DFT results

crystal  symmetry  system  experimental value  theory  remark  result
Ti2WMoAl12  I4/mmm  neutral W-on-Al antisite (next to 8 Al, 2 Mo and 2 W), 32-atom cell, from the pure elements  -  MACE-MPA-0 (machine-learned potential)  -  defect formation enthalpy ΔH<sub>f</sub> 1.6 eV
ReHf<sub>2</sub>S<sub>3</sub>Se<sub>3</sub>  -  atomically thin sheet  -  PBEsol  doubtful  workfunction 5.6 eV
ordered W<sub>0.5</sub>Mo<sub>0.5</sub>Al<sub>5</sub>  P312  Cd incorporated on the Al sublattice (site 5 of 5), 1 in 40  -  PBE  -  N(E) within ~0.4 eV of E<sub>F</sub> 0.202 states/eV per atom
Na<sub>2</sub>SeO<sub>4</sub> (sodium selenate)  Fddd  -  formation enthalpy -254 kcal/mol (298 K)  PBEsol+D3(BJ)  doubtful: it includes the strain energy of another functional's geometry  formation energy per atom -1.5 eV/atom